Relaxed structures from a DFT study of O at the Σ5 (210)[001] symmetric tilt grain boundary in fcc Ag

They can include metastable forms and reference structures, such as a clean host or a free molecule. Learned potentials proposed many of the starting structures, and made any amorphous part.

A slab (Ag116O), relaxed in r2SCAN with the first 14 atoms held:
117
Lattice="8.2101 0 0 0 9.1792 0 0 0 39.11" pbc="T T F"
Ag 3.078 1.824 18.269
Ag 1.123 6.32 18.259
Ag 5.03 6.319 18.262
Ag 7.179 1.344 18.791
Ag 3.076 8.377 19.001
Ag 0.474 3.728 19.126
Ag 5.678 3.731 19.127
Ag 0.474 8.318 19.984
Ag 5.678 8.321 19.983
Ag 3.076 3.787 20.109
Ag 7.179 5.934 20.319
Ag 5.03 1.729 20.848
Ag 3.078 6.414 20.842
Ag 1.123 1.731 20.851
O 1.029 1.095 5.994
Ag 3.163 0.935 6.382
Ag 7.105 0.931 6.378
Ag 5.136 5.518 6.484
Ag 5.133 2.777 7.233
Ag 1.025 2.883 7.25
Ag 3.125 7.354 7.27
Ag 7.143 7.355 7.262
Ag 5.134 0.032 8.088
Ag 3.052 4.615 8.112
Ag 7.215 4.619 8.121
Ag 1.031 9.135 8.077
Ag 1.026 6.433 8.992
Ag 3.073 1.873 9.065
Ag 7.192 1.871 9.061
Ag 5.138 6.464 9.095
Ag 1.028 3.719 9.945
Ag 5.133 3.701 9.982
Ag 3.061 8.298 9.971
Ag 7.206 8.301 9.964
Ag 1.03 0.939 10.885
Ag 5.13 0.929 10.893
Ag 3.072 5.538 10.891
Ag 7.192 5.538 10.911
Ag 3.074 2.765 11.807
Ag 7.191 2.762 11.793
Ag 1.02 7.362 11.81
Ag 5.139 7.37 11.803
Ag 3.076 0.024 12.748
Ag 7.187 0.024 12.744
Ag 1.034 4.599 12.709
Ag 5.124 4.604 12.723
Ag 3.081 6.455 13.627
Ag 1.027 1.853 13.676
Ag 5.132 1.857 13.674
Ag 7.181 6.447 13.682
Ag 7.184 3.672 14.52
Ag 3.079 3.664 14.575
Ag 1.015 8.282 14.578
Ag 5.141 8.284 14.564
Ag 1.068 5.52 15.448
Ag 3.077 0.943 15.517
Ag 7.182 0.954 15.538
Ag 5.086 5.524 15.454
Ag 3.076 7.337 16.381
Ag 0.969 2.753 16.477
Ag 5.187 2.751 16.485
Ag 7.182 7.418 16.487
Ag 7.181 4.738 17.113
Ag 0.996 0.012 17.321
Ag 5.154 0.006 17.315
Ag 3.076 4.507 17.342
Ag 0.995 4.598 21.79
Ag 5.153 4.593 21.796
Ag 3.075 9.097 21.768
Ag 7.18 0.148 21.995
Ag 7.181 2.824 22.632
Ag 0.965 7.34 22.629
Ag 5.187 7.34 22.625
Ag 3.075 2.746 22.731
Ag 3.077 5.529 23.587
Ag 7.18 5.54 23.567
Ag 1.068 0.927 23.658
Ag 5.084 0.93 23.654
Ag 1.014 3.687 24.538
Ag 5.139 3.686 24.549
Ag 3.077 8.249 24.533
Ag 7.182 8.259 24.589
Ag 7.183 1.847 25.436
Ag 1.026 6.439 25.425
Ag 5.13 6.442 25.433
Ag 3.078 1.855 25.488
Ag 1.031 0.011 26.395
Ag 5.124 0.015 26.39
Ag 3.078 4.612 26.356
Ag 7.183 4.612 26.361
Ag 1.018 2.768 27.303
Ag 5.137 2.768 27.308
Ag 3.074 7.357 27.293
Ag 7.188 7.353 27.306
Ag 3.069 0.936 28.244
Ag 7.191 0.935 28.227
Ag 1.027 5.529 28.207
Ag 5.128 5.522 28.211
Ag 3.063 3.702 29.126
Ag 7.199 3.705 29.133
Ag 5.13 8.295 29.135
Ag 1.026 8.301 29.154
Ag 5.136 1.866 30.031
Ag 3.084 6.471 30.029
Ag 7.178 6.47 30.033
Ag 1.024 1.838 30.122
Ag 3.027 0.01 31.048
Ag 7.236 0.011 31.04
Ag 1.028 4.567 31.017
Ag 5.132 4.608 30.998
Ag 3.094 2.782 31.852
Ag 7.171 2.782 31.858
Ag 1.026 7.334 31.851
Ag 5.131 7.387 31.892
Ag 5.133 0.957 32.636
Ag 7.18 5.548 32.657
Ag 3.084 5.552 32.655

A slab (Ag115O), relaxed in r2SCAN with the first 14 atoms held:
116
Lattice="8.2101 0 0 0 9.1792 0 0 0 39.11" pbc="T T F"
Ag 3.078 1.824 18.269
Ag 1.123 6.32 18.259
Ag 5.03 6.319 18.262
Ag 7.179 1.344 18.791
Ag 3.076 8.377 19.001
Ag 0.474 3.728 19.126
Ag 5.678 3.731 19.127
Ag 0.474 8.318 19.984
Ag 5.678 8.321 19.983
Ag 3.076 3.787 20.109
Ag 7.179 5.934 20.319
Ag 5.03 1.729 20.848
Ag 3.078 6.414 20.842
Ag 1.123 1.731 20.851
Ag 3.086 0.963 6.458
Ag 7.179 0.959 6.453
Ag 5.133 5.548 6.474
Ag 5.132 2.799 7.218
Ag 1.026 2.745 7.261
Ag 3.095 7.372 7.258
Ag 7.171 7.373 7.252
Ag 5.133 0.02 8.113
Ag 3.028 4.601 8.064
Ag 7.235 4.603 8.072
Ag 1.028 9.158 8.094
Ag 1.024 6.429 8.988
Ag 3.084 1.883 9.083
Ag 7.178 1.882 9.078
Ag 5.136 6.457 9.08
Ag 1.027 3.712 9.958
Ag 5.13 3.708 9.975
Ag 3.064 8.293 9.984
Ag 7.199 8.296 9.978
Ag 1.027 0.94 10.904
Ag 5.129 0.935 10.899
Ag 3.07 5.528 10.866
Ag 7.191 5.527 10.883
Ag 3.074 2.77 11.818
Ag 7.188 2.767 11.804
Ag 1.019 7.36 11.806
Ag 5.138 7.361 11.803
Ag 7.183 0.025 12.75
Ag 1.031 4.604 12.717
Ag 5.124 4.607 12.72
Ag 3.079 0.025 12.754
Ag 3.078 6.448 13.621
Ag 1.025 1.852 13.685
Ag 5.131 1.856 13.677
Ag 7.183 6.44 13.675
Ag 7.182 3.673 14.521
Ag 3.078 3.662 14.576
Ag 1.015 8.28 14.571
Ag 5.14 8.279 14.564
Ag 3.078 0.943 15.523
Ag 7.18 0.952 15.544
Ag 1.069 5.52 15.453
Ag 5.084 5.523 15.456
Ag 3.076 7.337 16.379
Ag 0.966 2.752 16.482
Ag 5.187 2.753 16.483
Ag 7.181 7.416 16.48
Ag 7.18 4.738 17.116
Ag 0.995 0.009 17.32
Ag 5.154 0.005 17.316
Ag 3.076 4.507 17.341
Ag 0.994 4.598 21.791
Ag 5.157 4.593 21.793
Ag 3.077 9.1 21.763
Ag 7.181 0.157 21.992
Ag 7.181 2.826 22.648
Ag 0.966 7.345 22.624
Ag 5.189 7.344 22.623
Ag 3.077 2.747 22.736
Ag 3.076 5.535 23.584
Ag 7.18 5.544 23.569
Ag 1.069 0.934 23.663
Ag 5.085 0.934 23.662
Ag 1.014 3.693 24.542
Ag 5.141 3.693 24.544
Ag 3.078 8.261 24.529
Ag 7.183 8.267 24.578
Ag 1.028 6.45 25.42
Ag 5.129 6.449 25.417
Ag 3.079 1.863 25.499
Ag 7.184 1.85 25.456
Ag 1.029 0.022 26.403
Ag 5.128 0.021 26.403
Ag 3.078 4.621 26.35
Ag 7.183 4.622 26.371
Ag 1.014 2.779 27.31
Ag 5.142 2.777 27.311
Ag 3.078 7.371 27.289
Ag 7.184 7.371 27.291
Ag 3.078 0.946 28.246
Ag 1.042 5.541 28.197
Ag 5.113 5.544 28.199
Ag 7.182 0.94 28.272
Ag 3.078 3.703 29.107
Ag 7.183 3.702 29.124
Ag 1.014 8.295 29.151
Ag 5.142 8.296 29.153
Ag 7.184 6.448 29.98
Ag 1.023 1.826 30.109
Ag 5.135 1.827 30.113
Ag 3.078 6.508 30.055
Ag 3.079 0.033 31.01
Ag 1.035 4.597 30.955
Ag 5.122 4.596 30.958
Ag 7.182 0.083 31.054
Ag 3.077 2.79 31.795
Ag 7.185 2.832 31.82
Ag 1.075 7.388 31.889
Ag 5.08 7.388 31.891
Ag 3.079 5.517 32.635
Ag 7.184 5.455 32.645
O 7.181 7.659 32.618

A slab (Ag116O), relaxed in r2SCAN with the first 14 atoms held:
117
Lattice="8.2101 0 0 0 9.1792 0 0 0 39.11" pbc="T T F"
Ag 3.078 1.824 18.269
Ag 1.123 6.32 18.259
Ag 5.03 6.319 18.262
Ag 7.179 1.344 18.791
Ag 3.076 8.377 19.001
Ag 0.474 3.728 19.126
Ag 5.678 3.731 19.127
Ag 0.474 8.318 19.984
Ag 5.678 8.321 19.983
Ag 3.076 3.787 20.109
Ag 7.179 5.934 20.319
Ag 5.03 1.729 20.848
Ag 3.078 6.414 20.842
Ag 1.123 1.731 20.851
O 5.136 1.07 6.004
Ag 2.997 0.928 6.383
Ag 7.274 0.921 6.381
Ag 5.136 5.636 6.493
Ag 5.133 2.916 7.177
Ag 1.029 2.741 7.274
Ag 3.034 7.356 7.273
Ag 7.238 7.356 7.263
Ag 1.031 0.007 8.099
Ag 3.03 4.618 8.092
Ag 7.237 4.62 8.1
Ag 5.134 9.152 8.089
Ag 1.026 6.438 9.032
Ag 3.102 1.879 9.06
Ag 7.164 1.878 9.055
Ag 5.139 6.474 9.097
Ag 5.133 3.714 9.942
Ag 1.029 3.711 9.959
Ag 3.071 8.306 9.98
Ag 7.196 8.308 9.973
Ag 1.03 0.943 10.906
Ag 5.131 0.933 10.877
Ag 3.074 5.537 10.889
Ag 7.19 5.538 10.908
Ag 3.082 2.768 11.802
Ag 7.184 2.764 11.789
Ag 1.02 7.372 11.811
Ag 5.14 7.366 11.814
Ag 7.181 0.028 12.749
Ag 1.033 4.601 12.716
Ag 5.126 4.603 12.706
Ag 3.082 0.026 12.754
Ag 3.076 6.455 13.628
Ag 1.027 1.857 13.681
Ag 5.131 1.858 13.668
Ag 7.188 6.448 13.682
Ag 7.183 3.674 14.516
Ag 3.08 3.666 14.574
Ag 1.017 8.286 14.575
Ag 5.142 8.283 14.572
Ag 5.086 5.524 15.447
Ag 3.08 0.946 15.519
Ag 7.18 0.955 15.542
Ag 1.069 5.521 15.452
Ag 3.076 7.338 16.382
Ag 0.967 2.754 16.479
Ag 5.185 2.753 16.478
Ag 7.181 7.416 16.488
Ag 7.179 4.737 17.112
Ag 0.996 0.012 17.32
Ag 5.154 0.007 17.317
Ag 3.078 4.508 17.34
Ag 0.995 4.597 21.791
Ag 5.154 4.593 21.794
Ag 3.075 9.097 21.767
Ag 7.18 0.147 21.995
Ag 7.181 2.824 22.629
Ag 0.965 7.34 22.628
Ag 5.187 7.34 22.627
Ag 3.075 2.745 22.732
Ag 3.077 5.529 23.587
Ag 7.18 5.539 23.567
Ag 1.069 0.926 23.658
Ag 5.084 0.93 23.654
Ag 1.013 3.687 24.539
Ag 5.139 3.686 24.547
Ag 3.078 8.248 24.533
Ag 7.181 8.259 24.59
Ag 7.183 1.848 25.435
Ag 1.026 6.439 25.424
Ag 5.13 6.442 25.433
Ag 3.078 1.855 25.488
Ag 1.031 0.011 26.393
Ag 5.124 0.015 26.392
Ag 3.078 4.612 26.356
Ag 7.182 4.612 26.361
Ag 1.018 2.768 27.303
Ag 5.138 2.769 27.307
Ag 3.074 7.357 27.293
Ag 7.188 7.354 27.307
Ag 3.069 0.936 28.244
Ag 7.191 0.936 28.227
Ag 1.027 5.529 28.206
Ag 5.128 5.523 28.212
Ag 3.064 3.702 29.126
Ag 7.198 3.705 29.133
Ag 5.13 8.296 29.136
Ag 1.026 8.301 29.153
Ag 5.136 1.867 30.031
Ag 3.083 6.472 30.028
Ag 7.178 6.471 30.033
Ag 1.024 1.839 30.121
Ag 3.027 0.011 31.048
Ag 7.236 0.012 31.04
Ag 1.028 4.569 31.015
Ag 5.132 4.608 30.998
Ag 3.093 2.782 31.852
Ag 7.171 2.782 31.858
Ag 1.026 7.335 31.851
Ag 5.131 7.388 31.893
Ag 5.133 0.958 32.635
Ag 7.179 5.549 32.657
Ag 3.085 5.552 32.654

A slab (Ag116O), relaxed in r2SCAN with the first 14 atoms held:
117
Lattice="8.2101 0 0 0 9.1792 0 0 0 39.11" pbc="T T F"
Ag 3.078 1.824 18.269
Ag 1.123 6.32 18.259
Ag 5.03 6.319 18.262
Ag 7.179 1.344 18.791
Ag 3.076 8.377 19.001
Ag 0.474 3.728 19.126
Ag 5.678 3.731 19.127
Ag 0.474 8.318 19.984
Ag 5.678 8.321 19.983
Ag 3.076 3.787 20.109
Ag 7.179 5.934 20.319
Ag 5.03 1.729 20.848
Ag 3.078 6.414 20.842
Ag 1.123 1.731 20.851
Ag 3.086 0.965 6.459
Ag 7.179 0.96 6.455
Ag 5.133 5.55 6.476
Ag 5.132 2.8 7.22
Ag 1.026 2.746 7.262
Ag 3.095 7.373 7.26
Ag 7.171 7.374 7.253
Ag 5.133 0.021 8.114
Ag 3.028 4.602 8.064
Ag 7.236 4.603 8.072
Ag 1.028 9.159 8.095
Ag 1.024 6.43 8.99
Ag 3.084 1.884 9.084
Ag 7.178 1.883 9.079
Ag 5.136 6.458 9.08
Ag 1.026 3.713 9.958
Ag 5.13 3.708 9.977
Ag 3.064 8.294 9.986
Ag 7.199 8.297 9.979
Ag 1.027 0.941 10.906
Ag 5.129 0.935 10.901
Ag 3.07 5.528 10.867
Ag 7.191 5.527 10.884
Ag 3.074 2.77 11.819
Ag 7.189 2.767 11.805
Ag 1.019 7.36 11.808
Ag 5.138 7.361 11.804
Ag 1.032 4.603 12.717
Ag 5.124 4.607 12.72
Ag 3.079 0.025 12.755
Ag 7.183 0.025 12.75
Ag 3.078 6.448 13.622
Ag 1.025 1.852 13.687
Ag 5.13 1.856 13.679
Ag 7.183 6.44 13.675
Ag 7.182 3.674 14.522
Ag 3.078 3.662 14.577
Ag 1.015 8.279 14.572
Ag 5.14 8.278 14.564
Ag 3.078 0.942 15.524
Ag 7.18 0.952 15.544
Ag 1.069 5.519 15.453
Ag 5.084 5.522 15.456
Ag 3.075 7.337 16.38
Ag 0.965 2.752 16.483
Ag 5.188 2.752 16.486
Ag 7.181 7.416 16.48
Ag 7.18 4.739 17.117
Ag 0.995 0.009 17.32
Ag 5.154 0.005 17.316
Ag 3.076 4.506 17.342
Ag 0.994 4.6 21.788
Ag 5.155 4.591 21.795
Ag 3.077 9.098 21.767
Ag 7.18 0.152 21.995
Ag 7.182 2.826 22.643
Ag 0.967 7.345 22.628
Ag 5.187 7.342 22.624
Ag 3.077 2.748 22.732
Ag 3.077 5.534 23.584
Ag 7.18 5.544 23.566
Ag 1.069 0.93 23.659
Ag 5.084 0.934 23.659
Ag 1.015 3.694 24.535
Ag 5.14 3.689 24.548
Ag 3.08 8.256 24.536
Ag 7.18 8.262 24.584
Ag 7.184 1.848 25.446
Ag 1.028 6.446 25.422
Ag 5.13 6.445 25.427
Ag 3.078 1.862 25.491
Ag 3.078 4.62 26.348
Ag 1.03 0.014 26.397
Ag 5.126 0.019 26.401
Ag 7.181 4.621 26.365
Ag 1.013 2.779 27.295
Ag 5.141 2.773 27.31
Ag 3.077 7.36 27.3
Ag 7.188 7.363 27.301
Ag 3.07 0.934 28.235
Ag 1.038 5.534 28.2
Ag 5.111 5.531 28.212
Ag 7.192 0.931 28.251
Ag 3.066 3.7 29.11
Ag 7.192 3.704 29.123
Ag 1.024 8.287 29.16
Ag 5.142 8.279 29.151
Ag 5.135 1.849 30.031
Ag 7.183 6.439 29.995
Ag 1.026 1.838 30.095
Ag 3.071 6.492 30.068
Ag 3.038 0.015 31.034
Ag 7.237 0.058 31.034
Ag 1.032 4.568 30.977
Ag 5.12 4.602 30.969
Ag 3.086 2.771 31.839
Ag 7.168 2.811 31.851
Ag 1.062 7.355 31.91
Ag 5.066 7.386 31.933
Ag 5.114 1.001 32.658
Ag 7.182 5.446 32.662
Ag 3.071 5.5 32.653
O 7.181 7.649 32.673

A slab (Ag116O), relaxed in r2SCAN with the first 14 atoms held:
117
Lattice="8.2101 0 0 0 9.1792 0 0 0 39.11" pbc="T T F"
Ag 3.078 1.824 18.269
Ag 1.123 6.32 18.259
Ag 5.03 6.319 18.262
Ag 7.179 1.344 18.791
Ag 3.076 8.377 19.001
Ag 0.474 3.728 19.126
Ag 5.678 3.731 19.127
Ag 0.474 8.318 19.984
Ag 5.678 8.321 19.983
Ag 3.076 3.787 20.109
Ag 7.179 5.934 20.319
Ag 5.03 1.729 20.848
Ag 3.078 6.414 20.842
Ag 1.123 1.731 20.851
Ag 3.074 0.997 6.44
Ag 7.189 0.995 6.436
O 5.13 7.625 6.364
Ag 5.134 5.444 6.462
Ag 5.133 2.809 7.227
Ag 3.064 7.377 7.239
Ag 7.2 7.378 7.233
Ag 1.026 2.737 7.268
Ag 5.131 0.044 8.129
Ag 3.03 4.581 8.091
Ag 7.233 4.583 8.098
Ag 1.028 9.153 8.091
Ag 1.025 6.434 8.942
Ag 3.079 1.857 9.086
Ag 7.183 1.854 9.081
Ag 5.137 6.424 9.116
Ag 1.026 3.706 9.966
Ag 5.13 3.699 9.977
Ag 3.066 8.275 9.975
Ag 7.198 8.277 9.971
Ag 1.028 0.937 10.915
Ag 5.129 0.93 10.889
Ag 3.055 5.528 10.864
Ag 7.207 5.526 10.882
Ag 3.079 2.772 11.814
Ag 7.185 2.769 11.8
Ag 1.018 7.358 11.807
Ag 5.14 7.364 11.808
Ag 3.079 0.022 12.746
Ag 7.183 0.024 12.741
Ag 1.032 4.604 12.721
Ag 5.125 4.612 12.711
Ag 3.077 6.448 13.623
Ag 1.026 1.856 13.685
Ag 5.131 1.853 13.674
Ag 7.185 6.442 13.676
Ag 7.181 3.673 14.519
Ag 3.079 3.664 14.576
Ag 1.015 8.283 14.573
Ag 5.14 8.279 14.57
Ag 3.077 0.943 15.519
Ag 7.181 0.953 15.54
Ag 1.068 5.521 15.456
Ag 5.085 5.523 15.453
Ag 3.076 7.337 16.38
Ag 0.966 2.752 16.482
Ag 5.186 2.753 16.477
Ag 7.183 7.416 16.483
Ag 7.179 4.737 17.114
Ag 0.996 0.009 17.32
Ag 5.154 0.007 17.314
Ag 3.077 4.507 17.343
Ag 0.995 4.599 21.791
Ag 5.153 4.595 21.794
Ag 3.076 9.099 21.766
Ag 7.18 0.151 21.994
Ag 7.181 2.828 22.627
Ag 0.966 7.343 22.629
Ag 5.187 7.343 22.627
Ag 3.076 2.749 22.731
Ag 3.078 5.534 23.588
Ag 7.18 5.544 23.565
Ag 1.069 0.932 23.657
Ag 5.085 0.934 23.654
Ag 1.014 3.691 24.538
Ag 5.14 3.692 24.547
Ag 3.078 8.255 24.533
Ag 7.182 8.265 24.589
Ag 7.183 1.854 25.435
Ag 1.026 6.444 25.425
Ag 5.131 6.447 25.434
Ag 3.078 1.861 25.488
Ag 1.032 0.018 26.394
Ag 5.125 0.021 26.391
Ag 3.079 4.618 26.356
Ag 7.184 4.618 26.361
Ag 1.019 2.775 27.303
Ag 5.138 2.775 27.307
Ag 3.075 7.363 27.293
Ag 7.188 7.36 27.307
Ag 3.07 0.943 28.244
Ag 7.191 0.942 28.227
Ag 1.028 5.535 28.207
Ag 5.129 5.529 28.212
Ag 3.064 3.709 29.126
Ag 7.199 3.712 29.133
Ag 5.131 8.303 29.136
Ag 1.027 8.308 29.153
Ag 5.137 1.873 30.032
Ag 3.085 6.479 30.028
Ag 7.178 6.478 30.033
Ag 1.025 1.845 30.122
Ag 3.028 0.018 31.048
Ag 7.236 0.019 31.041
Ag 1.029 4.576 31.016
Ag 5.133 4.616 30.998
Ag 3.095 2.79 31.852
Ag 7.171 2.79 31.858
Ag 1.027 7.343 31.851
Ag 5.132 7.396 31.894
Ag 5.134 0.965 32.637
Ag 3.086 5.561 32.654
Ag 7.18 5.558 32.657

A slab (Ag116), relaxed in r2SCAN with the first 14 atoms held:
116
Lattice="8.2101 0 0 0 9.1792 0 0 0 39.11" pbc="T T F"
Ag 3.078 1.824 18.269
Ag 1.123 6.32 18.259
Ag 5.03 6.319 18.262
Ag 7.179 1.344 18.791
Ag 3.076 8.377 19.001
Ag 0.474 3.728 19.126
Ag 5.678 3.731 19.127
Ag 0.474 8.318 19.984
Ag 5.678 8.321 19.983
Ag 3.076 3.787 20.109
Ag 7.179 5.934 20.319
Ag 5.03 1.729 20.848
Ag 3.078 6.414 20.842
Ag 1.123 1.731 20.851
Ag 3.087 0.968 6.459
Ag 7.181 0.964 6.456
Ag 5.135 5.552 6.476
Ag 5.133 2.803 7.22
Ag 1.028 2.749 7.263
Ag 3.096 7.377 7.262
Ag 7.172 7.377 7.255
Ag 5.133 0.024 8.114
Ag 3.029 4.605 8.065
Ag 7.237 4.606 8.072
Ag 1.03 9.162 8.097
Ag 1.025 6.433 8.991
Ag 3.085 1.887 9.084
Ag 7.179 1.885 9.08
Ag 5.137 6.46 9.081
Ag 1.027 3.716 9.959
Ag 5.131 3.71 9.977
Ag 3.065 8.296 9.986
Ag 7.199 8.299 9.98
Ag 1.028 0.943 10.906
Ag 5.129 0.937 10.902
Ag 3.07 5.53 10.868
Ag 7.192 5.53 10.885
Ag 3.075 2.772 11.819
Ag 7.189 2.768 11.806
Ag 1.019 7.362 11.809
Ag 5.138 7.363 11.805
Ag 1.032 4.605 12.717
Ag 5.125 4.608 12.721
Ag 3.078 0.026 12.756
Ag 7.183 0.027 12.751
Ag 3.078 6.45 13.624
Ag 1.026 1.853 13.687
Ag 5.13 1.857 13.679
Ag 7.183 6.442 13.677
Ag 7.182 3.674 14.522
Ag 3.078 3.664 14.579
Ag 1.014 8.28 14.574
Ag 5.14 8.28 14.564
Ag 3.078 0.943 15.523
Ag 7.18 0.953 15.545
Ag 1.069 5.519 15.453
Ag 5.085 5.523 15.456
Ag 3.075 7.337 16.38
Ag 0.966 2.753 16.482
Ag 5.187 2.752 16.485
Ag 7.181 7.417 16.484
Ag 7.18 4.739 17.116
Ag 0.996 0.01 17.322
Ag 5.153 0.005 17.316
Ag 3.076 4.508 17.345
Ag 0.996 4.601 21.788
Ag 5.153 4.595 21.793
Ag 3.076 9.098 21.765
Ag 7.181 0.15 21.994
Ag 7.182 2.828 22.626
Ag 0.966 7.343 22.629
Ag 5.188 7.343 22.625
Ag 3.076 2.749 22.73
Ag 3.079 5.533 23.588
Ag 7.181 5.544 23.565
Ag 1.07 0.931 23.657
Ag 5.086 0.934 23.654
Ag 1.016 3.692 24.536
Ag 5.142 3.692 24.546
Ag 3.08 8.254 24.532
Ag 7.184 8.265 24.588
Ag 7.185 1.854 25.433
Ag 1.028 6.444 25.423
Ag 5.132 6.448 25.431
Ag 3.08 1.861 25.487
Ag 1.034 0.017 26.393
Ag 5.127 0.021 26.39
Ag 3.08 4.618 26.355
Ag 7.185 4.619 26.359
Ag 1.021 2.775 27.301
Ag 5.141 2.775 27.305
Ag 3.077 7.363 27.292
Ag 7.191 7.359 27.305
Ag 3.072 0.943 28.242
Ag 7.195 0.942 28.225
Ag 1.031 5.535 28.205
Ag 5.132 5.529 28.209
Ag 3.067 3.709 29.124
Ag 7.202 3.712 29.13
Ag 5.134 8.302 29.134
Ag 1.03 8.308 29.152
Ag 5.14 1.873 30.028
Ag 3.088 6.478 30.026
Ag 7.181 6.477 30.032
Ag 1.028 1.846 30.119
Ag 3.031 0.017 31.047
Ag 7.241 0.018 31.039
Ag 1.033 4.574 31.015
Ag 5.136 4.616 30.997
Ag 3.099 2.79 31.849
Ag 1.03 7.34 31.848
Ag 7.175 2.789 31.856
Ag 5.136 7.396 31.89
Ag 5.138 0.965 32.634
Ag 3.09 5.561 32.652
Ag 7.183 5.556 32.655
